Calculated properties

Mg$_6$ZnMnO$_8$ [P4/mmm], absolute temperature 600 K by r²SCAN+U → cutoff frequency for 50% of the phonon heat transport 70 cm-1, cutoff frequency for 90% of the phonon heat transport 311 cm-1
BiMgRuO6 [P-31c], at 300 K by DFT (r2SCAN) → cutoff frequency for 50% of the phonon heat transport 64 cm-1, cutoff frequency for 90% of the phonon heat transport 141 cm-1
SrCuSb [P63/mmc], at 300 K by r²SCAN+rVV10 → cutoff frequency for 50% of the phonon heat transport 59 cm-1, cutoff frequency for 90% of the phonon heat transport 113 cm-1
WGe2 [Pnma], at 300 K by DFT (r2SCAN) → cutoff frequency for 50% of the phonon heat transport 89 cm-1, cutoff frequency for 90% of the phonon heat transport 167 cm-1